Crystal & System & Theory & Remark & Result \\
\hline
amorphous HfO$_2$ surface bearing 6.7 OH groups per nm² & tetrakis(tert-butoxo)hafnium adsorbed on a full inhibitor layer of bis(dimethylamino)dimethylsilane (bound by SiMe2(NMe2)2 + H* → SiC4H12N* + C2H7N; 1.7 per nm²), 1.19 nm² cell, gas at 10 Pa & transition-state theory on rev-vdW-DF2//r²SCAN+rVV10 & not checked against measurements; crowded by its periodic images; one patch of a glass that a learned potential made; with estimated vibrations & base-10 logarithm of the equilibrium fractional coverage of the intact adsorbate at 250 °C, without reactions -9.0 \\
β-Si3N4(0001) with 6.0 OH and 6.0 NH per nm² & acetylacetone (enol) adsorbed, 1.50 nm² cell, gas at 10 Pa & transition-state theory on HSE06-D3(BJ)//r²SCAN+rVV10 & not checked against measurements; the slab has a lower form & base-10 logarithm of the equilibrium fractional coverage of the intact adsorbate at 250 °C, without reactions -6.4 \\
clean W(110) & MoCl5 adsorbed on a full inhibitor layer of methanesulfonic acid (bound by MeSO3H → CH3SO3* + ½ H2; 6.1 per nm²), 1.48 nm² cell, gas at 10 Pa & transition-state theory on optB88-vdW//r²SCAN+rVV10 & not checked against measurements; each molecule is taken to wait as the bound ion; the adsorbed precursor is ionized, so this holds only at about one per cell; with estimated vibrations & base-10 logarithm of the equilibrium fractional coverage of the intact adsorbate at 400 °C, without reactions -0.2 \\
amorphous Al$_2$O$_3$ surface bearing 7.2 OH groups per nm² & tetrakis(tert-butoxo)hafnium adsorbed, 2.22 nm² cell, gas at 10 Pa & transition-state theory on optB88-vdW//r²SCAN+rVV10 & not checked against measurements; includes a surface proton's move; one patch of a glass that a learned potential made; the slab has a lower form & base-10 logarithm of the equilibrium fractional coverage of the intact adsorbate at 250 °C, without reactions -0.2 \\
amorphous SiO$_2$ surface bearing 4.1 OH groups per nm² & (3-aminopropyl)triethoxysilane adsorbed, 1.45 nm² cell, gas at 10 Pa & transition-state theory on HSE06-D3(BJ)//r²SCAN+rVV10 & not checked against measurements; one patch of a glass that a learned potential made; the slab has a lower form & base-10 logarithm of the equilibrium fractional coverage of the intact adsorbate at 250 °C, without reactions -0.9 \\
clean Ru(0001) & RuO4 adsorbed on a full inhibitor layer of benzotriazole (bound by benzotriazole → C6H5N3*; 1.9 per nm²), less one molecule per cell,, 1.57 nm² cell, gas at 10 Pa & transition-state theory on rev-vdW-DF2//r²SCAN+rVV10 & not checked against measurements; its electronic state is in doubt; with estimated vibrations & base-10 logarithm of the equilibrium fractional coverage of the intact adsorbate at 250 °C, without reactions 0.0 \\
clean Mo(110) & Mo(C6H6)2 adsorbed on a full inhibitor layer of (dimethylamino)trimethylsilane (bound by SiMe3(NMe2) → SiC5H14N* + ½ H2; 2.0 per nm²), 1.54 nm² cell, gas at 10 Pa & transition-state theory on r²SCAN+rVV10 & not checked against measurements; a structure isn't fully relaxed; with estimated vibrations & base-10 logarithm of the equilibrium fractional coverage of the intact adsorbate at 250 °C, without reactions -7.1 \\
bare TiN(100) & tetrakis(dimethylamido)molybdenum adsorbed on a full inhibitor layer of bis(dimethylamino)dimethylsilane (bound by SiMe2(NMe2)2 → SiC4H12N* + C2H6N*; 1.1 per nm²), 1.78 nm² cell, gas at 10 Pa & transition-state theory on r²SCAN+rVV10 & not checked against measurements; its electronic state is in doubt; with estimated vibrations & base-10 logarithm of the equilibrium fractional coverage of the intact adsorbate at 250 °C, without reactions -8.2 \\